First-principles data

At the HSE06 level, a (0 0 1)-oriented surface of La₂CrN₄ [#62] (top layer La, then 2 N, from the bulk band edges) shows a valence band maximum below the vacuum level of 3.52 eV.
At the HSE06 level, a (101̄1)-oriented surface of Gd₃YO₆ [#148] (top layer half a layer of Gd, then O and O, from the bulk band edges) shows a valence band maximum below the vacuum level of 5.85 eV.
According to HSE06, a (2 1 0)-oriented surface of CdZn₃Se₄ [#215] (top layer Cd (out of CdZn), then Se, half a layer of Zn and Se, from the bulk band edges) has a valence band maximum below the vacuum level of 5.74 eV.
At the HSE06 level, a (1 1 1)-oriented surface of β-barium fluorozirconate (top layer F (out of BaF₂), then F, BaF (out of BaF₂) and Zr, from the bulk band edges) shows a valence band maximum below the vacuum level of 10.23 eV.
According to r2SCAN, a (2 0 1̄)-oriented surface of Ba₂CrO₅ [#12] (top layer 2 O, then Cr, from the bulk band edges) has a valence band maximum below the vacuum level of 4.83 eV.
At the r2SCAN+rVV10 level, the (001) surface of Pb3Bi2S6 [C2/m] (ending in S over Pb, from the bulk band edges) shows a valence band maximum below the vacuum level of 5.25 eV.
According to HSE06, a (1 0 1̄)-oriented surface of lutetium monosilicate [#14] (top layer O, then O, O and Lu, from the bulk band edges) has a valence band maximum below the vacuum level of 7.78 eV.
At the r2SCAN+rVV10 level, the (110) surface of Cu2Al2Te3Se [C2] (ending in Cu over Te, from the bulk band edges) shows a valence band maximum below the vacuum level of 4.94 eV.
At the r2SCAN level, a (1 0 3)-oriented surface of Na₃Ca₂BiO₆ [#70] (top layer O, then Na₃Ca₂BiO₄, from the bulk band edges) shows a valence band maximum below the vacuum level of 5.23 eV.
At the HSE06 level, a (0 0 1)-oriented surface of SrV₃O₇ [#59] (top layer Sr, then 2 O, O and 2 V, from the bulk band edges) shows a valence band maximum below the vacuum level of 4.21 eV.
According to r2SCAN, the (010) surface of BaAl2O4 [P212121] (ending in Ba2O2 over 2 Al, from the bulk band edges) has a valence band maximum below the vacuum level of 5.21 eV.
According to r2SCAN, a (101̄0)-oriented surface of BaAlSiH [#156] (top layer AlH, then Si, from the bulk band edges) has a valence band maximum below the vacuum level of 5.70 eV.
At the r2SCAN+rVV10 level, the (110) surface of PbSe2 [C2/m] (ending in Se over Pb, from the bulk band edges) shows a valence band maximum below the vacuum level of 5.26 eV.
According to HSE06, a (1 0 0)-oriented surface of Na₅WO₄N [#36] (top layer 2 Na, then 2 O, from the bulk band edges) has a valence band maximum below the vacuum level of 4.22 eV.
At the r2SCAN+rVV10 level, the (0001) surface of GeSb4Se7 [P-3m1] (ending in Se over Sb, Se and Ge, from the bulk band edges) shows a valence band maximum below the vacuum level of 5.03 eV.
According to HSE06, the (0001) surface of TeSe2 [R-3m] (ending in Se over Te, from the bulk band edges) has a valence band maximum below the vacuum level of 5.68 eV.
According to r2SCAN, a (1 0 0)-oriented surface of Zn₂GeSiN₄ [#4] (top layer ZnGeN, then N, from the bulk band edges) has a valence band maximum below the vacuum level of 6.25 eV.
At the r2SCAN+U level, the (011) surface of Cs3MnO3 [P-1] (ending in Cs over Cs and Cs, from the bulk band edges) (remark: The ionisation energy lies outside the usual range, so it may be wrong) shows a valence band maximum below the vacuum level of 1.78 eV.
At the HSE06 level, a (1 1 0)-oriented surface of NaCdVO₄ [#63] (top layer O, then V, Na and 2 O, from the bulk band edges) shows a valence band maximum below the vacuum level of 7.90 eV.
At the HSE06 level, the (001) surface of CsMgCl3·6H2O [C2/c] (ending in half a plane of CsCl2 over H, from the bulk band edges) shows a valence band maximum below the vacuum level of 7.54 eV.
According to r2SCAN, the (0001) surface of Sr6GaN5 [P63/mcm] (ending in half a plane of Sr over GaN3, from the bulk band edges) (remark: The ionisation energy lies outside the usual range, so it may be wrong) has a valence band maximum below the vacuum level of 1.45 eV.
According to r2SCAN+U, a (1 1 1̄)-oriented surface of NaFeZr₂F₁₁ [#12] (top layer F, then F and Zr, from the bulk band edges) has a valence band maximum below the vacuum level of 6.12 eV.
According to HSE06, the (100) surface of CaAsO3 [P-1] (ending in 2 O over O, from the bulk band edges) has a valence band maximum below the vacuum level of 7.01 eV.
At the r2SCAN level, a (1 1 0)-oriented surface of AgInCr₄Se₈ [#216] (top layer half a layer of Se, then AgInCr₂Se₄, from the bulk band edges) shows a valence band maximum below the vacuum level of 5.88 eV.